Relaxed structures from a DFT study of the etch step (*Ge)2(*GeH)Si(OH) + HBr(g) → (*Ge)2SiBr(OH) + *GeH2 (HBr breaking the Si-Ge dimer bond) on Si0.5Ge0.5(100), with OH on each dimer's Si and H on its Ge, on alternate sides of the row

They can include metastable forms, forms that only their symmetry keeps from distorting, and reference structures, such as a clean host or a free molecule. Many lattices were held, and may come from another functional. Learned potentials proposed many of the starting structures, and made any amorphous part.

A slab (1 Br, 28 Ge, 25 H, 4 O and 28 Si atoms), relaxed in r2SCAN+rVV10 with the first 32 atoms held:
86
Lattice="11.0667 0 0 0 11.0667 0 0 0 27.5" pbc="T T F"
H 3.598 0.842 6.015
H 9.121 0.841 6.005
H 4.704 1.916 6.021
H 10.257 1.954 6.036
H 0.807 3.582 6.037
H 6.372 3.599 6.017
H 1.93 4.685 6.029
H 7.483 4.721 6.046
H 9.133 6.326 6.044
H 3.584 6.371 6
H 4.724 7.489 6.036
H 10.237 7.505 6.044
H 0.831 9.102 6.049
H 6.342 9.119 6.042
H 1.928 10.234 6.017
H 7.467 10.225 6.018
Ge 2.767 0 6.959
Ge 8.3 0 6.959
Si 0 2.767 6.959
Ge 5.533 2.767 6.959
Ge 2.767 5.533 6.959
Si 8.3 5.533 6.959
Si 0 8.3 6.959
Si 5.533 8.3 6.959
Si 1.383 1.383 8.343
Ge 6.917 1.383 8.343
Si 4.15 4.15 8.343
Ge 9.683 4.15 8.343
Si 1.383 6.917 8.343
Si 6.917 6.917 8.343
Ge 4.15 9.683 8.343
Ge 9.683 9.683 8.343
Si 2.723 2.81 9.674
Si 0.051 5.517 9.704
Ge 5.538 5.527 9.725
Ge 2.755 8.275 9.747
Si 8.254 8.305 9.69
Si 5.547 11.051 9.717
Ge 0.001 0.041 9.764
Ge 8.333 2.738 9.792
Ge 4.118 1.392 10.993
Ge 9.661 6.903 10.993
Si 1.367 4.131 11.131
Si 6.935 4.157 11.074
Si 1.398 9.698 11.068
Si 9.718 1.394 11.232
Ge 4.166 6.913 11.225
Ge 6.902 9.671 11.173
Ge 5.535 2.774 12.396
Si 8.28 5.538 12.367
Ge 11.049 8.325 12.386
Si 2.776 11.049 12.362
Si 0.036 2.767 12.568
Ge 2.73 5.488 12.62
Si 5.537 8.304 12.644
Ge 8.334 11.065 12.645
Si 1.456 1.296 13.803
Si 6.981 6.836 13.842
Si 4.092 9.771 13.844
Ge 9.634 4.222 13.86
Ge 1.291 6.977 13.943
Si 9.749 9.603 13.935
Ge 6.835 1.433 13.969
Ge 4.211 4.078 13.979
Si 0.497 10.6 15.038
Si 6.045 5.095 15.142
Ge 8.794 7.754 15.132
Ge 2.265 8.884 15.126
Si 5.008 0.43 15.154
Ge 3.255 2.153 15.159
Ge 7.774 3.335 15.187
Si 10.533 6.019 15.151
O 0.036 0.021 16.594
H 2.793 2.481 16.601
H 8.193 2.998 16.635
H 8.362 8.11 16.567
H 2.636 8.569 16.595
O 10.872 5.468 16.677
O 5.563 5.555 16.659
O 5.341 11.013 16.694
H 6.262 0 16.989
H 0.631 0.629 17.05
H 6.162 6.117 17.16
H 0.303 6.053 17.256
H 9.643 11.061 17.324
Br 8.413 11.036 18.146

A slab (1 Br, 28 Ge, 25 H, 4 O and 28 Si atoms), relaxed in r2SCAN+rVV10 with the first 32 atoms held:
86
Lattice="11.0667 0 0 0 11.0667 0 0 0 27.5" pbc="T T F"
H 3.598 0.842 6.015
H 9.121 0.841 6.005
H 4.704 1.916 6.021
H 10.257 1.954 6.036
H 0.807 3.582 6.037
H 6.372 3.599 6.017
H 1.93 4.685 6.029
H 7.483 4.721 6.046
H 9.133 6.326 6.044
H 3.584 6.371 6
H 4.724 7.489 6.036
H 10.237 7.505 6.044
H 0.831 9.102 6.049
H 6.342 9.119 6.042
H 1.928 10.234 6.017
H 7.467 10.225 6.018
Ge 2.767 0 6.959
Ge 8.3 0 6.959
Si 0 2.767 6.959
Ge 5.533 2.767 6.959
Ge 2.767 5.533 6.959
Si 8.3 5.533 6.959
Si 0 8.3 6.959
Si 5.533 8.3 6.959
Si 1.383 1.383 8.343
Ge 6.917 1.383 8.343
Si 4.15 4.15 8.343
Ge 9.683 4.15 8.343
Si 1.383 6.917 8.343
Si 6.917 6.917 8.343
Ge 4.15 9.683 8.343
Ge 9.683 9.683 8.343
Si 2.721 2.81 9.674
Si 0.051 5.516 9.706
Ge 5.536 5.531 9.725
Ge 2.753 8.279 9.745
Si 8.254 8.303 9.689
Si 5.546 11.051 9.718
Ge 0.002 0.042 9.765
Ge 8.334 2.738 9.79
Ge 4.113 1.39 10.994
Ge 9.663 6.905 10.996
Si 1.365 4.128 11.134
Si 6.934 4.159 11.069
Si 1.399 9.7 11.07
Si 9.719 1.396 11.232
Ge 4.159 6.915 11.223
Ge 6.904 9.67 11.171
Ge 5.532 2.779 12.387
Si 8.28 5.536 12.367
Ge 11.052 8.327 12.388
Si 2.767 11.056 12.372
Si 0.039 2.759 12.576
Ge 2.727 5.487 12.619
Si 5.531 8.308 12.637
Ge 8.339 11.064 12.641
Si 1.454 1.293 13.829
Si 6.959 6.828 13.835
Si 4.082 9.764 13.845
Ge 9.637 4.22 13.862
Ge 1.292 6.975 13.947
Si 9.779 9.631 13.936
Ge 6.829 1.43 13.952
Ge 4.214 4.083 13.975
Si 4.996 0.431 15.132
Si 6.068 5.072 15.148
Ge 8.797 7.759 15.066
Ge 2.258 8.881 15.137
Si 0.505 10.625 15.111
Ge 3.255 2.171 15.164
Ge 7.78 3.317 15.18
Si 10.535 6.016 15.157
H 8.354 8.123 16.53
O 0.167 0.146 16.618
H 2.825 2.507 16.609
H 8.181 2.982 16.634
H 2.678 8.53 16.587
O 5.369 10.917 16.643
O 5.777 5.473 16.731
O 10.848 5.483 16.687
H 5.172 6.204 16.893
H 5.734 0.481 17.27
H 11.015 10.56 17.297
H 11.053 6.153 17.352
H 9.405 8.274 17.569
Br 10.501 8.424 18.538

A slab (1 Br, 28 Ge, 25 H, 4 O and 28 Si atoms), relaxed in r2SCAN+rVV10 with the first 32 atoms held:
86
Lattice="11.0667 0 0 0 11.0667 0 0 0 27.5" pbc="T T F"
H 3.598 0.842 6.015
H 9.121 0.841 6.005
H 4.704 1.916 6.021
H 10.257 1.954 6.036
H 0.807 3.582 6.037
H 6.372 3.599 6.017
H 1.93 4.685 6.029
H 7.483 4.721 6.046
H 9.133 6.326 6.044
H 3.584 6.371 6
H 4.724 7.489 6.036
H 10.237 7.505 6.044
H 0.831 9.102 6.049
H 6.342 9.119 6.042
H 1.928 10.234 6.017
H 7.467 10.225 6.018
Ge 2.767 0 6.959
Ge 8.3 0 6.959
Si 0 2.767 6.959
Ge 5.533 2.767 6.959
Ge 2.767 5.533 6.959
Si 8.3 5.533 6.959
Si 0 8.3 6.959
Si 5.533 8.3 6.959
Si 1.383 1.383 8.343
Ge 6.917 1.383 8.343
Si 4.15 4.15 8.343
Ge 9.683 4.15 8.343
Si 1.383 6.917 8.343
Si 6.917 6.917 8.343
Ge 4.15 9.683 8.343
Ge 9.683 9.683 8.343
Si 2.722 2.809 9.675
Si 0.055 5.512 9.708
Ge 5.551 5.522 9.725
Ge 2.733 8.283 9.745
Si 8.252 8.306 9.692
Si 5.548 11.049 9.719
Ge 0.009 0.025 9.761
Ge 8.327 2.762 9.79
Ge 4.112 1.385 10.993
Ge 9.664 6.902 10.994
Si 1.369 4.128 11.138
Si 6.958 4.189 11.114
Si 1.371 9.674 11.109
Si 9.728 1.407 11.182
Ge 4.153 6.909 11.177
Ge 6.904 9.669 11.178
Ge 5.542 2.776 12.382
Si 8.317 5.586 12.434
Si 2.767 11.04 12.369
Si 0.04 2.738 12.55
Ge 11.006 8.287 12.451
Ge 8.365 0.035 12.593
Ge 2.748 5.499 12.602
Si 5.497 8.28 12.601
Si 1.457 1.283 13.816
Si 4.088 9.752 13.833
Ge 6.843 1.421 13.935
Ge 9.639 4.175 13.862
Si 6.927 6.859 13.858
Si 9.751 9.674 13.935
Ge 4.218 4.074 13.965
Ge 1.332 6.983 13.967
Si 5.008 0.43 15.115
Ge 3.277 2.138 15.134
Si 0.489 10.627 15.109
Ge 7.77 3.306 15.184
Si 6.045 5.073 15.151
Si 0.104 5.379 15.231
Ge 8.048 8.534 15.16
Ge 2.268 8.904 15.158
H 6.95 9.624 15.25
O 1.124 4.192 15.757
H 1.768 4.43 16.435
O 0.004 0.026 16.624
H 2.908 2.402 16.615
H 8.186 2.969 16.634
H 8.337 8.176 16.615
H 2.677 8.56 16.608
O 5.279 0.088 16.715
O 5.555 5.494 16.68
H 5.976 10.513 16.893
H 0.57 0.655 17.083
Br 10.292 6.227 17.121
H 6.24 5.783 17.291

A slab (1 Br, 28 Ge, 25 H, 4 O and 28 Si atoms), relaxed in r2SCAN+rVV10 with the first 32 atoms held:
86
Lattice="11.0667 0 0 0 11.0667 0 0 0 27.5" pbc="T T F"
H 3.598 0.842 6.015
H 9.121 0.841 6.005
H 4.704 1.916 6.021
H 10.257 1.954 6.036
H 0.807 3.582 6.037
H 6.372 3.599 6.017
H 1.93 4.685 6.029
H 7.483 4.721 6.046
H 9.133 6.326 6.044
H 3.584 6.371 6
H 4.724 7.489 6.036
H 10.237 7.505 6.044
H 0.831 9.102 6.049
H 6.342 9.119 6.042
H 1.928 10.234 6.017
H 7.467 10.225 6.018
Ge 2.767 0 6.959
Ge 8.3 0 6.959
Si 0 2.767 6.959
Ge 5.533 2.767 6.959
Ge 2.767 5.533 6.959
Si 8.3 5.533 6.959
Si 0 8.3 6.959
Si 5.533 8.3 6.959
Si 1.383 1.383 8.343
Ge 6.917 1.383 8.343
Si 4.15 4.15 8.343
Ge 9.683 4.15 8.343
Si 1.383 6.917 8.343
Si 6.917 6.917 8.343
Ge 4.15 9.683 8.343
Ge 9.683 9.683 8.343
Si 2.72 2.811 9.673
Si 0.051 5.515 9.705
Ge 5.538 5.528 9.726
Ge 2.755 8.276 9.745
Si 8.256 8.302 9.688
Si 5.546 11.051 9.718
Ge 0.002 0.043 9.766
Ge 8.334 2.738 9.791
Ge 4.113 1.392 10.993
Ge 9.662 6.9 10.994
Si 1.364 4.128 11.134
Si 6.939 4.159 11.075
Si 1.398 9.697 11.067
Si 9.72 1.399 11.234
Ge 4.162 6.912 11.224
Ge 6.906 9.67 11.168
Ge 5.53 2.779 12.388
Si 8.286 5.534 12.375
Ge 11.052 8.321 12.382
Si 2.772 11.05 12.367
Ge 8.339 -0.001 12.64
Si 0.035 2.768 12.581
Ge 2.722 5.49 12.619
Si 5.541 8.302 12.633
Si 1.455 1.293 13.82
Si 6.982 6.84 13.836
Si 4.093 9.761 13.834
Ge 9.643 4.231 13.885
Ge 1.284 6.972 13.947
Si 9.759 9.607 13.926
Ge 6.834 1.434 13.951
Ge 4.209 4.084 13.973
Si 0.515 10.577 15.047
Si 5.008 0.42 15.126
Si 6.042 5.101 15.137
Ge 8.781 7.779 15.126
Ge 2.283 8.863 15.122
Ge 3.264 2.158 15.155
Ge 7.765 3.335 15.179
Si 10.519 6.046 15.18
H 8.32 8.154 16.547
H 2.817 2.479 16.605
H 8.162 2.982 16.634
H 2.677 8.553 16.581
O 5.367 10.909 16.639
O 0.068 10.999 16.63
O 5.564 5.551 16.658
O 10.848 5.555 16.721
H 0.605 0.616 17.05
H 6.118 6.186 17.123
H 5.845 0.431 17.231
H 11.021 6.276 17.345
H 11.008 9.711 17.656
Br 10.95 8.551 18.574

A slab (1 Br, 28 Ge, 25 H, 4 O and 28 Si atoms), relaxed in r2SCAN+rVV10 with the first 32 atoms held:
86
Lattice="11.0667 0 0 0 11.0667 0 0 0 27.5" pbc="T T F"
H 3.598 0.842 6.015
H 9.121 0.841 6.005
H 4.704 1.916 6.021
H 10.257 1.954 6.036
H 0.807 3.582 6.037
H 6.372 3.599 6.017
H 1.93 4.685 6.029
H 7.483 4.721 6.046
H 9.133 6.326 6.044
H 3.584 6.371 6
H 4.724 7.489 6.036
H 10.237 7.505 6.044
H 0.831 9.102 6.049
H 6.342 9.119 6.042
H 1.928 10.234 6.017
H 7.467 10.225 6.018
Ge 2.767 0 6.959
Ge 8.3 0 6.959
Si 0 2.767 6.959
Ge 5.533 2.767 6.959
Ge 2.767 5.533 6.959
Si 8.3 5.533 6.959
Si 0 8.3 6.959
Si 5.533 8.3 6.959
Si 1.383 1.383 8.343
Ge 6.917 1.383 8.343
Si 4.15 4.15 8.343
Ge 9.683 4.15 8.343
Si 1.383 6.917 8.343
Si 6.917 6.917 8.343
Ge 4.15 9.683 8.343
Ge 9.683 9.683 8.343
Si 2.721 2.81 9.674
Si 0.052 5.516 9.706
Ge 5.535 5.531 9.725
Ge 2.753 8.278 9.746
Si 8.254 8.303 9.689
Si 5.546 11.052 9.718
Ge 0.002 0.041 9.765
Ge 8.334 2.738 9.79
Ge 4.112 1.389 10.994
Ge 9.665 6.906 10.995
Si 1.366 4.129 11.134
Si 6.934 4.158 11.069
Si 1.399 9.699 11.071
Si 9.719 1.395 11.231
Ge 4.159 6.915 11.224
Ge 6.903 9.671 11.17
Ge 5.53 2.778 12.386
Si 8.283 5.535 12.364
Ge 11.053 8.326 12.391
Si 2.769 11.055 12.373
Si 0.041 2.759 12.574
Ge 2.726 5.489 12.622
Si 5.528 8.311 12.637
Ge 8.337 11.064 12.639
Si 1.454 1.292 13.827
Si 6.958 6.827 13.826
Si 4.08 9.763 13.849
Ge 6.828 1.43 13.949
Ge 9.637 4.217 13.859
Si 9.778 9.635 13.934
Ge 4.206 4.075 13.973
Ge 1.295 6.978 13.953
Si 4.998 0.429 15.132
Si 6.04 5.085 15.134
Ge 8.8 7.756 15.056
Ge 2.256 8.883 15.145
Si 0.505 10.625 15.111
Ge 3.253 2.165 15.169
Ge 7.769 3.328 15.169
Si 10.536 6.01 15.154
H 8.355 8.115 16.526
O 0.165 0.152 16.616
H 2.822 2.506 16.611
H 8.175 2.986 16.622
H 2.671 8.537 16.594
O 5.38 10.918 16.642
O 5.574 5.541 16.66
O 10.826 5.479 16.69
H 6.159 6.145 17.128
H 5.763 0.481 17.26
H 0.045 6.139 17.335
H 11.033 10.567 17.301
H 9.426 8.281 17.561
Br 10.509 8.431 18.542
